Computed values

r2SCAN gives CdTe:Al (F-43m, N_Al = 9.0×10²⁰ cm⁻³, 6.25% of Cd sites) (ordered array of charge-neutral dopants, undoped lattice constants from r2SCAN+rVV10) (remark: not checked against measurements; rough, as the carriers share unlike valleys) a mean normal strain (ε_xx + ε_yy + ε_zz)/3 on freeing the cell of 0.047 %, a ratio of linear lattice strain to dopant concentration, ε/N of 0.52 Å³ and a calculated shift in band-gap energy when only the dopants' lattice strain is included of -0.005 eV.
r2SCAN predicts that heavily arsenic-doped GaN (P63mc, 6.25% of the nitrogen replaced, 2.7×10²¹ dopant atoms/cm³) (periodically doped with neutral impurities, r2SCAN cell parameters from before doping) (remark: not checked against measurements) has a mean normal strain (ε_xx + ε_yy + ε_zz)/3 on freeing the cell of 1.635 %, a c-axis strain ε_c for an unconstrained cell of 1.772 %, an in-plane lattice strain (⊥ c) on relaxing the cell of 1.566 %, a ratio of linear lattice strain to dopant concentration, ε/N of 5.95 Å³ and a calculated shift in band-gap energy when only the dopants' lattice strain is included of -0.336 eV.
r2SCAN gives the F-43m GaP host with thallium incorporated at 3.12% of the gallium lattice positions (7.7×10²⁰ cm⁻³) (periodic neutral impurities, r2SCAN lattice of the undoped host) (remark: not checked against measurements) a mean normal strain (ε_xx + ε_yy + ε_zz)/3 on freeing the cell of 0.319 %, a ratio of linear lattice strain to dopant concentration, ε/N of 4.14 Å³ and a calculated shift in band-gap energy when only the dopants' lattice strain is included of 0.016 eV.
r2SCAN predicts that crystalline AlP (F-43m) containing 6.25 Se_P impurities per hundred P sites (1.5×10²¹ cm⁻³) (periodically doped with neutral impurities, r2SCAN cell parameters from before doping) (remark: not checked against measurements) has a mean normal strain (ε_xx + ε_yy + ε_zz)/3 on freeing the cell of 0.102 %, a ratio of linear lattice strain to dopant concentration, ε/N of 0.67 Å³ and a calculated shift in band-gap energy when only the dopants' lattice strain is included of 0.005 eV.